DFT results

With DFT (r2SCAN), we obtain for BaCuScSeTe2 (#36) an average Se nearest-neighbor distance of 2.420 Å.
Calculations on In4Se5S3 (Cm) with rVV10 yield an average Se nearest-neighbor distance of 2.484 Å and an average S nearest-neighbor distance of 2.485 Å.
With HSE06+D3, we obtain for S3Sb2Se (#8) an average Se nearest-neighbor distance of 2.211 Å and an average S nearest-neighbor distance of 2.364 Å.
With hybrid DFT (HSE06), we obtain for La2S3Se (#7) an average Se nearest-neighbor distance of 2.274 Å and an average S nearest-neighbor distance of 2.693 Å.
With r2SCAN+rVV10, we obtain for GeSSe2Sn (#4) an average Se nearest-neighbor distance of 2.361 Å and an average S nearest-neighbor distance of 2.231 Å.
Calculations on Bi2S3Se (#8) with HSE06+D3 yield an average Se nearest-neighbor distance of 2.203 Å and an average S nearest-neighbor distance of 2.458 Å.
Calculations on Ba2Sc2Cu2TeSe5 (Amm2) with DFT (r2SCAN) yield an average Se nearest-neighbor distance of 2.442 Å.
With HSE06+D3, we obtain for AgGaP2Se6 (#5) an average Se nearest-neighbor distance of 2.191 Å.